First-principles data

Q: What does Stillinger-Weber (force field) give for Hg6STe5 (space group P-4m2)?
A: The G_H is 15.36 GPa, the aggregate Young's modulus Y (VRH) is 41.43 GPa, the second-order elastic constant C11 is 68.18 GPa, the second-order elastic constant C12 is 30.96 GPa, the second-order elastic constant C13 is 38.09 GPa and the second-order elastic constant C33 is 60.57 GPa.

Task: estimate the PBE result for NaSnSb (space group P63mc).
Answer: G_H 11.64 GPa, aggregate Young's modulus Y (VRH) 29.65 GPa, second-order elastic constant C11 46.62 GPa, second-order elastic constant C12 13.97 GPa, second-order elastic constant C13 15.59 GPa and second-order elastic constant C33 23.55 GPa

Q: What does PET-OMat-S (machine-learned potential) give for ordered Hf0.5Zr0.5MoSi (space group #26)?
A: The G_H is 107.6 GPa, the aggregate Young's modulus Y (VRH) is 268.4 GPa, the isotropic Poisson ratio (VRH) is 0.248, the isotropic aggregate V_P is 6.131 km s⁻¹, the transverse wave speed c_T in a polycrystalline solid is 3.550 km s⁻¹ and the Debye temperature (elastic) is 458.1 K.

Q: What does rigid-ion Morse (force field) give for Li2CoGeO4 (space group #10)?
A: The G_H is 68.96 GPa, the aggregate Young's modulus Y (VRH) is 176.7 GPa, the isotropic Poisson ratio (VRH) is 0.281, the isotropic aggregate V_P is 6.827 km s⁻¹, the transverse wave speed c_T in a polycrystalline solid is 3.768 km s⁻¹ and the Debye temperature (elastic) is 602.1 K.

Q: What does PET-MAD-S 1.6 (machine-learned potential) give for cubic ZrH2 (remark: doubtful: the cell is unstable against strain in DFT)?
A: The G_H is 29.55 GPa, the aggregate Young's modulus Y (VRH) is 80.35 GPa, the second-order elastic constant C11 is 110.7 GPa, the second-order elastic constant C12 is 87.52 GPa, the second-order elastic constant C44 is 54.21 GPa and the isotropic Poisson ratio (VRH) is 0.359.

Task: estimate the MACE-MPA-0 (machine-learned potential) result for In2CN (space group #166).
Answer: G_H 48.33 GPa, aggregate Young's modulus Y (VRH) 126.3 GPa, second-order elastic constant C11 172.6 GPa, second-order elastic constant C12 75.87 GPa, second-order elastic constant C13 75.13 GPa and second-order elastic constant C33 181.4 GPa

Q: What does PET-OMAD-S (machine-learned potential) give for Cu2Nb3S6Te (space group Amm2)?
A: The G_H is 36.69 GPa, the aggregate Young's modulus Y (VRH) is 96.22 GPa, the isotropic Poisson ratio (VRH) is 0.311, the isotropic aggregate V_P is 4.935 km s⁻¹, the transverse wave speed c_T in a polycrystalline solid is 2.583 km s⁻¹ and the Debye temperature (elastic) is 326.6 K.

Q: What does PET-OMAD-S (machine-learned potential) give for Mg4ZnSb (space group R-3m)?
A: The G_H is 24.14 GPa, the aggregate Young's modulus Y (VRH) is 60.41 GPa, the second-order elastic constant C11 is 67.16 GPa, the second-order elastic constant C12 is 27.93 GPa, the second-order elastic constant C13 is 23.86 GPa and the second-order elastic constant C33 is 79.19 GPa.

Q: What does MACE-MPA-0 (machine-learned potential) give for InScO3 (space group #12)?
A: The G_H is 43.29 GPa, the aggregate Young's modulus Y (VRH) is 118.0 GPa, the isotropic Poisson ratio (VRH) is 0.363, the isotropic aggregate V_P is 6.164 km s⁻¹, the transverse wave speed c_T in a polycrystalline solid is 2.860 km s⁻¹ and the Debye temperature (elastic) is 407.4 K.

Task: estimate the PBEsol result for hexagonal WO3 (space group P6/mmm).
Answer: G_H 116.3 GPa, aggregate Young's modulus Y (VRH) 288.6 GPa, total energy with respect to the P4/ncc structure 18.52 meV/atom, isotropic Poisson ratio (VRH) 0.241 and isotropic aggregate V_P 7.306 km s⁻¹

Task: estimate the PET-OMat-S (machine-learned potential) result for PdRh3 (space group #221).
Answer: G_H 103.6 GPa, aggregate Young's modulus Y (VRH) 268.6 GPa, second-order elastic constant C11 316.2 GPa, second-order elastic constant C12 172.3 GPa, second-order elastic constant C44 132.2 GPa and isotropic Poisson ratio (VRH) 0.297

Task: estimate the PBEsol result for ordered GaP0.75As0.25 (space group #38).
Answer: G_H 50.48 GPa, aggregate Young's modulus Y (VRH) 125.4 GPa, isotropic Poisson ratio (VRH) 0.242, empirical Vickers hardness estimate 7.623 GPa and isotropic aggregate V_P 5.754 km s⁻¹

Task: estimate the MACE-MPA-0 (machine-learned potential) result for W2RuFe3 (space group #40).
Answer: G_H 98.91 GPa and aggregate Young's modulus Y (VRH) 265.5 GPa

Task: estimate the PET-OMat-S (machine-learned potential) result for ordered Ge0.5Sn2.5N4 (space group #82).
Answer: G_H 44.86 GPa, aggregate Young's modulus Y (VRH) 115.4 GPa, second-order elastic constant C11 115.9 GPa, second-order elastic constant C12 84.68 GPa, second-order elastic constant C13 72.14 GPa and second-order elastic constant C33 120.1 GPa

Task: estimate the MACE-MPA-0+D3(BJ) (machine-learned potential) result for LaLuO3 (space group #12).
Answer: G_H 41.66 GPa, aggregate Young's modulus Y (VRH) 112.9 GPa, isotropic Poisson ratio (VRH) 0.355, isotropic aggregate V_P 4.722 km s⁻¹, transverse wave speed c_T in a polycrystalline solid 2.238 km s⁻¹ and Debye temperature (elastic) 307.8 K

Task: estimate the PET-OMat-S+D3(BJ) (machine-learned potential) result for BaPbZr2O6 (space group P4/mmm).
Answer: G_H 85.18 GPa, aggregate Young's modulus Y (VRH) 216.6 GPa, second-order elastic constant C11 297.7 GPa, second-order elastic constant C12 89.99 GPa, second-order elastic constant C13 85.65 GPa and second-order elastic constant C33 304.1 GPa